Computed values

rhombohedral InGaS$_{3}$ (space group R32), (10$\bar{1}$0) surface, 7.3 Å film; DFT (PBEsol); specific surface energy: 0.12 J/m²
HfC, (110) film, about 10 Å thick; DFT-LDA; vacuum work function: 3.83 eV
rhombohedral GeSb$_{2}$Se$_{4}$ (space group R3m), two-dimensional crystal, 1 layer; vdW-DF-cx (remark: doubtful); E$_{vac}$ − E$_{CBM}$: 5.58 eV
rhombohedral In$_{3}$Ga$_{2}$P$_{4}$As (space group R3m), (11$\bar{2}$0) surface, 4.1 Å film; DFT (PBE); calculated lowest direct band-gap energy E$_{dir}$: 1.955 eV
cubic ordered CdTe$_{0.75}$S$_{0.25}$ (space group P$\bar{4}$3m); Stillinger-Weber (force field); maximum phonon frequency at Γ (simulation cell): 330.5 cm^-1
GeSiO4 (space group C2221), (110) surface, 15.0 Å film; MACE-MPA-0 (machine-learned potential); specific surface energy: 0.91 J/m²
triclinic NaLiCa$_{2}$H$_{2}$Si$_{2}$O$_{8}$ (space group P1); DFT (PBEsol); formation energy per atom: -2.55 eV/atom
triclinic ordered Si$_{0.5}$Ge$_{0.5}$ (space group P1), neutral Ge self-interstitial (Ge$_{\mathrm{i}}$), 48-atom cell; SCAN; calculated widest gap in the density of states around E$_{F}$: 0.606 eV; calculated energy separation between the highest filled and lowest empty states: 0.000 eV [experiment: Si0.5Ge0.5 (alloy, amorphous): optical gap = 1.43 eV (film, hydrogenated a-Si,Ge:H, about 50 at.% Ge, magnetron sputtered, Tauc plot)]